DFT results

| formula | symmetry | theory | result |
|---|---|---|---|
| Nb10Sn3Ge3 | Fmm2 | r²SCAN | real permittivity ε′ at 633 nm 1.6; dielectric loss factor ε″ at 633 nm wavelength 23 |
| MgNiSnO4 | Imma | r2SCAN+U | n(O 2p) per atom summed over filled states 5.2; occupied O 2p band center relative to the valence band maximum -3.24 eV |
| C5H5Br2N | Pca2_1 | HSE06 | theoretical minimum vertical gap between the valence and conduction bands 3.59 eV; theoretical fundamental gap including spin–orbit effects 3.51 eV |
| MnGe2Te2F2 | P-4m2 | r²SCAN | hole effective mass mh* in the (001) plane 0.25 m_0 |